| Compound | Symmetry | Functional | Enthalpy of formation [eV atom⁻¹] |
|---|---|---|---|
| ordered Sr0.5Ca0.5AgF4 | #97 | SevenNet-0 (machine-learned potential) | -2.51 |